Calculations on La3SmN4 (Pm-3m) with MACE-MPA-0 (machine-learned potential) yield a formation energy of -1.40 eV/atom. With HSE06 hybrid DFT, we obtain for Fe2PdMn2Co4 (C2/m) (remark: doubtful: it includes the strain energy of another functional's geometry) a formation energy of 0.18 eV/atom.